DFT results

When a Ga atom (bonded to 4 O; 3.86 Å from the defect) at interstitial H (charge -1; as a hydroxyl; nearest metals Ga at 2.5 Å, Ga at 2.5 Å, Ga at 2.7 Å, Ga at 2.9 Å and Ga at 3.1 Å) in amorphous Ga2O3 is calculated with r²SCAN (remark: not checked against measurements; a learned potential made the glass; metals trap two of the electrons; without the cell's charged background, about 0.2 eV higher per unit of positive charge; with the core hole its sign may differ), the initial-state Ga 1s core-level binding energy shift relative to the Ga average in the defect-free film is 0.04 eV and the ΔE_B(Ga 1s, initial state) with respect to the same site in the defect-free cell is -0.08 eV.
We ran r²SCAN on a Ga atom (bonded to 4 O; 2.77 Å from the defect) at an O vacancy with one H 2.6 Å away (charge -1; as H on metal; the missing O was bonded to 3 In and 1 Ga; the metals nearest to the vacant site are In at 1.7 Å, Ga at 2.2 Å, In at 2.2 Å, Ga at 2.5 Å and Ga at 3.5 Å) in amorphous indium-gallium oxide (2:1 In:Ga) (remark: not checked against measurements; a learned potential made the glass; metals trap two of the electrons, and in HSE06 such forms are almost never as stable as charge +1; without the cell's charged background, about 0.2 eV higher per unit of positive charge; with the core hole its sign may differ) and found that its initial-state Ga 1s core-level binding energy shift relative to the Ga average in the defect-free film is 0.03 eV and its ΔE_B(Ga 1s, initial state) with respect to the same site in the defect-free cell is -0.05 eV.
When a Ga atom (with a share of the trapped electrons; neighbours O at 1.87, 1.89 and 1.91 Å; nearest metal In at 2.67 Å; 1.78 Å from the defect) at an O vacancy (charge 0; the missing O was bonded to 1 In and 2 Ga; nearest metals In at 1.7 Å, Ga at 1.8 Å, Ga at 2.8 Å, Ga at 3.1 Å and In at 3.3 Å) in amorphous indium-gallium oxide (1:2 In:Ga) is calculated with r²SCAN (remark: not checked against measurements; a learned potential made the glass; includes a lasting rearrangement of the glass; with the core hole its sign may differ), the initial-state Ga 1s core-level binding energy shift relative to the Ga average in the defect-free film is 0.10 eV and the ΔE_B(Ga 1s, initial state) with respect to the same site in the defect-free cell is 0.08 eV.
We ran r²SCAN on a Ga atom (bonded to 5 O; 3.56 Å from the defect) at an O vacancy (charge +2; the missing O was bonded to 1 In, 2 Ga and 1 Zn; nearest metals Zn at 2.2 Å, Ga at 2.3 Å, Ga at 2.3 Å, In at 2.5 Å and Ga at 3.3 Å) in amorphous In-Ga-Zn oxide (In:Ga:Zn = 2:3:1) (remark: not checked against measurements; a learned potential made the glass; includes a lasting rearrangement of the glass; without the cell's charged background, about 0.2 eV higher per unit of positive charge; with the core hole its sign may differ) and found that its initial-state Ga 1s core-level binding energy shift relative to the Ga average in the defect-free film is 0.22 eV and its ΔE_B(Ga 1s, initial state) with respect to the same site in the defect-free cell is 0.02 eV.
When a Ga atom (neighbours O at 1.84, 1.92 and 2.02 Å; H at 1.58 Å; nearest metal Ga at 2.89 Å; 1.58 Å from the defect) at an O vacancy holding one H (charge -1; as H on metal; the missing O was bonded to 3 Ga; nearest metals Ga at 2.0 Å, Ga at 2.2 Å, Ga at 2.2 Å, Ga at 3.4 Å and In at 3.5 Å) in amorphous indium-gallium oxide (1:5 In:Ga) is calculated with r²SCAN (remark: not checked against measurements; a learned potential made the glass; it may ionize in a larger cell; metals trap two of the electrons, and in HSE06 such forms are almost never as stable as charge +1; without the cell's charged background, about 0.2 eV higher per unit of positive charge; with the core hole its sign may differ), the initial-state Ga 1s core-level binding energy shift relative to the Ga average in the defect-free film is 0.21 eV and the ΔE_B(Ga 1s, initial state) with respect to the same site in the defect-free cell is -0.10 eV.
When a Ga atom (bonded to 4 O; 3.00 Å from the defect) at interstitial H (charge -1; as a hydroxyl; nearest metals Zn at 2.6 Å, Zn at 2.7 Å, Zn at 2.9 Å, Ga at 3.0 Å and In at 3.2 Å) in amorphous In-Ga-Zn-O (In:Ga:Zn = 1:3:6) is calculated with r²SCAN (remark: not checked against measurements; a learned potential made the glass; it may ionize in a larger cell; metals trap two of the electrons, and in HSE06 such forms are almost never as stable as charge +1; without the cell's charged background, about 0.2 eV higher per unit of positive charge; with the core hole its sign may differ), the initial-state Ga 1s core-level binding energy shift relative to the Ga average in the defect-free film is -0.10 eV and the ΔE_B(Ga 1s, initial state) with respect to the same site in the defect-free cell is 0.08 eV.
We ran r²SCAN on a Ga atom (bonded to 4 O; 3.09 Å from the defect) at an O vacancy holding one H (charge +1; as H on metal; the missing O was bonded to 1 In, 1 Ga and 2 Zn; nearest metals Zn at 1.9 Å, Zn at 1.9 Å, In at 2.2 Å, Ga at 2.5 Å and Ga at 3.6 Å) in amorphous In-Ga-Zn oxide (In:Ga:Zn = 1:4:1) (remark: not checked against measurements; a learned potential made the glass; without the cell's charged background, about 0.2 eV higher per unit of positive charge; with the core hole its sign may differ) and found that its initial-state Ga 1s core-level binding energy shift relative to the Ga average in the defect-free film is 0.06 eV and its ΔE_B(Ga 1s, initial state) with respect to the same site in the defect-free cell is 0.09 eV.
When a Ga atom (bonded to 4 O; 3.25 Å from the defect) at an O vacancy with one H 2.2 Å away (charge -1; as H on metal; the missing O was bonded to 2 In and 1 Zn; the metals nearest to the vacant site are In at 1.6 Å, Zn at 1.7 Å, In at 2.4 Å, Ga at 3.3 Å and In at 3.5 Å) in amorphous In-Ga-Zn oxide (In:Ga:Zn = 3:1:1) is calculated with r²SCAN (remark: not checked against measurements; a learned potential made the glass; it may ionize in a larger cell; metals trap two of the electrons, and in HSE06 such forms are almost never as stable as charge +1; without the cell's charged background, about 0.2 eV higher per unit of positive charge; with the core hole its sign may differ), the initial-state Ga 1s core-level binding energy shift relative to the Ga average in the defect-free film is -0.07 eV and the ΔE_B(Ga 1s, initial state) with respect to the same site in the defect-free cell is -0.03 eV.
We ran r²SCAN on a Ga atom (bonded to 4 O; to 5 O without the defect; 2.23 Å from the defect) at an O vacancy (charge +2; the missing O was bonded to 1 Ga and 3 Zn; nearest metals Ga at 2.2 Å, Zn at 2.7 Å, Zn at 2.8 Å, Zn at 2.8 Å and Zn at 3.1 Å) in amorphous gallium-zinc oxide (1:1 Ga:Zn) (remark: not checked against measurements; a learned potential made the glass; includes a lasting rearrangement of the glass; without the cell's charged background, about 0.2 eV higher per unit of positive charge; with the core hole its sign may differ) and found that its initial-state Ga 1s core-level binding energy shift relative to the Ga average in the defect-free film is 0.42 eV and its ΔE_B(Ga 1s, initial state) with respect to the same site in the defect-free cell is 0.51 eV.
We ran r²SCAN on a Ga atom (neighbours O at 1.85, 1.87, 1.91, 1.97 and 2.10 Å; nearest metal Zn at 2.71 Å; 2.73 Å from the defect) at interstitial H (charge +1; as a hydroxyl; nearest metals Zn at 2.4 Å, Ga at 2.7 Å, Zn at 2.8 Å, Ga at 2.8 Å and Zn at 2.9 Å) in a-InGaZnO4 (low density, 5.53 g/cc) (remark: not checked against measurements; a learned potential made the glass; without the cell's charged background, about 0.2 eV higher per unit of positive charge; with the core hole its sign may differ) and found that its initial-state Ga 1s core-level binding energy shift relative to the Ga average in the defect-free film is 0.22 eV and its ΔE_B(Ga 1s, initial state) with respect to the same site in the defect-free cell is 0.57 eV.
When a Ga atom (bonded to 4 O; 3.86 Å from the defect) at interstitial H (charge -1; as H on metal; nearest metals Ga at 1.6 Å, Ga at 2.3 Å, Ga at 2.6 Å, Ga at 3.0 Å and Ga at 3.2 Å) in amorphous Ga-Zn oxide (Ga:Zn = 5:1) is calculated with r²SCAN (remark: not checked against measurements; a learned potential made the glass; usually not the lowest form at this charge; without the cell's charged background, about 0.2 eV higher per unit of positive charge; with the core hole its sign may differ), the initial-state Ga 1s core-level binding energy shift relative to the Ga average in the defect-free film is 0.15 eV and the ΔE_B(Ga 1s, initial state) with respect to the same site in the defect-free cell is -0.11 eV.
We ran r²SCAN on a Ga atom (bonded to 4 O; 3.80 Å from the defect) at an O vacancy (charge 0; the missing O was bonded to 3 In; nearest metals In at 1.7 Å, In at 2.0 Å, In at 2.3 Å, Ga at 3.0 Å and Ga at 3.5 Å) in amorphous In-Ga-Zn-O (In:Ga:Zn = 3:2:1) (remark: not checked against measurements; a learned potential made the glass; with the core hole its sign may differ) and found that its initial-state Ga 1s core-level binding energy shift relative to the Ga average in the defect-free film is -0.23 eV and its ΔE_B(Ga 1s, initial state) with respect to the same site in the defect-free cell is -0.05 eV.
We ran r²SCAN on a Ga atom (bonded to 5 O; 3.70 Å from the defect) at an O vacancy holding two H (charge 0; as two H on metals; the missing O was bonded to 3 Ga; nearest metals Ga at 1.6 Å, Ga at 2.1 Å, Ga at 2.4 Å, In at 3.3 Å and Ga at 3.4 Å) in amorphous indium-gallium oxide (1:1 In:Ga) (remark: not checked against measurements; a learned potential made the glass; includes a lasting rearrangement of the glass; with the core hole its sign may differ) and found that its initial-state Ga 1s core-level binding energy shift relative to the Ga average in the defect-free film is 0.00 eV and its ΔE_B(Ga 1s, initial state) with respect to the same site in the defect-free cell is 0.24 eV.
We ran r²SCAN on a Ga atom (bonded to 4 O; 3.53 Å from the defect) at interstitial H (charge +1; as a hydroxyl; nearest metals Ga at 2.4 Å, Zn at 2.6 Å, Ga at 2.7 Å, Ga at 3.3 Å and In at 3.4 Å) in amorphous In-Ga-Zn-O (In:Ga:Zn = 1:2:1) (remark: not checked against measurements; a learned potential made the glass; without the cell's charged background, about 0.2 eV higher per unit of positive charge; with the core hole its sign may differ) and found that its initial-state Ga 1s core-level binding energy shift relative to the Ga average in the defect-free film is 0.09 eV and its ΔE_B(Ga 1s, initial state) with respect to the same site in the defect-free cell is 0.09 eV.
When a Ga atom (bonded to 4 O; 3.72 Å from the defect) at an O vacancy (charge +2; the missing O was bonded to 2 In and 1 Zn; nearest metals Zn at 1.7 Å, In at 2.5 Å, In at 2.6 Å, In at 3.4 Å and In at 3.5 Å) in amorphous In-Ga-Zn oxide (In:Ga:Zn = 10:1:1) is calculated with r²SCAN (remark: not checked against measurements; a learned potential made the glass; without the cell's charged background, about 0.2 eV higher per unit of positive charge; with the core hole its sign may differ), the initial-state Ga 1s core-level binding energy shift relative to the Ga average in the defect-free film is -0.21 eV and the ΔE_B(Ga 1s, initial state) with respect to the same site in the defect-free cell is 0.10 eV.
When a Ga atom (bonded to 4 O; 2.54 Å from the defect) at interstitial H (charge +1; as a hydroxyl; nearest metals Zn at 2.4 Å, Ga at 2.5 Å, Zn at 2.6 Å, Zn at 2.6 Å and Zn at 2.8 Å) in amorphous Ga-Zn oxide (Ga:Zn = 1:5) is calculated with r²SCAN (remark: not checked against measurements; a learned potential made the glass; includes a lasting rearrangement of the glass; without the cell's charged background, about 0.2 eV higher per unit of positive charge; with the core hole its sign may differ), the initial-state Ga 1s core-level binding energy shift relative to the Ga average in the defect-free film is 0.28 eV and the ΔE_B(Ga 1s, initial state) with respect to the same site in the defect-free cell is 0.19 eV.
We ran r²SCAN on a Ga atom (neighbours O at 1.82, 1.88 and 1.89 Å; H at 1.57 Å; nearest metal Zn at 3.15 Å; 1.57 Å from the defect) at interstitial H (charge -1; as H on metal; nearest metals Ga at 1.6 Å, Zn at 2.9 Å, Zn at 3.1 Å, Ga at 3.2 Å and Zn at 3.4 Å) in amorphous gallium-zinc oxide (1:2 Ga:Zn) (remark: not checked against measurements; a learned potential made the glass; usually not the lowest form at this charge; without the cell's charged background, about 0.2 eV higher per unit of positive charge; with the core hole its sign may differ) and found that its initial-state Ga 1s core-level binding energy shift relative to the Ga average in the defect-free film is -0.46 eV and its ΔE_B(Ga 1s, initial state) with respect to the same site in the defect-free cell is -0.69 eV.